Within GFN1-xTB (tight binding), Ge5C3 (P-43m) is found to have a Hill shear modulus of 66.51 GPa, a VRH Young's modulus of 168.6 GPa, an elastic stiffness constant C11 of 191.5 GPa, an elastic stiffness constant C12 of 85.15 GPa, an elastic stiffness constant C44 of 77.24 GPa and a maximum phonon frequency at Γ (simulation cell) of 506.8 cm⁻¹.
Within PET-OMat-S (machine-learned potential), orthorhombic Ni2GaAs (No. 31) is found to have a Hill shear modulus of 50.03 GPa and a VRH Young's modulus of 132.9 GPa.
tetragonal ordered In0.5Al0.5Sb (No. 122) was studied in PET-OMAD-S (machine-learned potential), where its Hill shear modulus equals 23.38 GPa, its VRH Young's modulus equals 60.13 GPa, its elastic stiffness constant C11 equals 67.13 GPa, its elastic stiffness constant C12 equals 36.68 GPa, its elastic stiffness constant C13 equals 36.35 GPa and its elastic stiffness constant C33 equals 67.95 GPa.
Within PET-MAD-S 1.6 (machine-learned potential), InAl5N6 (Cm) is found to have a Hill shear modulus of 112.0 GPa and a VRH Young's modulus of 280.2 GPa.
Within MACE-MPA-0 (machine-learned potential), Mg4InSb (R-3m) is found to have a Hill shear modulus of 14.60 GPa, a VRH Young's modulus of 38.97 GPa, an elastic stiffness constant C11 of 59.29 GPa, an elastic stiffness constant C12 of 29.58 GPa, an elastic stiffness constant C13 of 29.32 GPa and an elastic stiffness constant C33 of 58.48 GPa.
Au6AsPS6 (R3) was studied in PET-MAD-S 1.6 (machine-learned potential), where its Hill shear modulus equals 8.87 GPa, its VRH Young's modulus equals 24.18 GPa, its maximum phonon frequency at Γ (simulation cell) equals 415.2 cm⁻¹, its enthalpy of mixing ΔH_mix from the R3c end members Au3AsS3 and Au3PS3 equals 0.938 meV per atom, its Poisson's ratio from the Hill-averaged bulk and shear moduli equals 0.362 and its longitudinal wave speed cL in a polycrystal equals 2.272 km/s.
Within r²SCAN, cubic Si3As4 (No. 215) is found to have a Hill shear modulus of 46.67 GPa, a VRH Young's modulus of 113.3 GPa, an elastic stiffness constant C11 of 111.0 GPa, an elastic stiffness constant C12 of 43.49 GPa, an elastic stiffness constant C44 of 57.95 GPa and a Poisson's ratio from the Hill-averaged bulk and shear moduli of 0.214.
Within PBE+D3, orthorhombic GaAl2AsP2 (No. 44) is found to have a Hill shear modulus of 44.96 GPa, a VRH Young's modulus of 113.5 GPa and an enthalpy of mixing ΔH_mix from the Imm2 end members GaAl2P3 and GaAl2As3 of -0.095 meV per atom.
monoclinic Zn3CdS3Se (No. 8) was studied in Stillinger-Weber (force field), where its Hill shear modulus equals 36.06 GPa, its VRH Young's modulus equals 93.96 GPa, its maximum phonon frequency at Γ (simulation cell) equals 450.2 cm⁻¹ and its enthalpy of mixing ΔH_mix from the Cm end members Zn4S3Se and Cd4S3Se equals 14.34 meV per atom.
Within MACE-MPA-0 (machine-learned potential), orthorhombic Si8CGe7 (No. 38) is found to have a Hill shear modulus of 37.72 GPa, a VRH Young's modulus of 96.22 GPa, a Poisson's ratio from the Hill-averaged bulk and shear moduli of 0.276 and an empirical Vickers hardness estimate of 5.695 GPa.
rhombohedral ScZnAlO4 (No. 160) was studied in GGA-PBEsol, where its Hill shear modulus equals 70.53 GPa, its VRH Young's modulus equals 187.8 GPa, its elastic stiffness constant C11 equals 284.7 GPa, its elastic stiffness constant C12 equals 138.5 GPa and its elastic stiffness constant C13 equals 130.1 GPa.
Within RPBE, cubic SrPbTi2O6 (No. 225) is found to have a Hill shear modulus of 92.90 GPa, a VRH Young's modulus of 233.2 GPa, a Poisson's ratio from the Hill-averaged bulk and shear moduli of 0.255, a longitudinal wave speed cL in a polycrystal of 6.652 km/s, a vt (polycrystal) of 3.814 km/s and a θD^el of 541.4 K.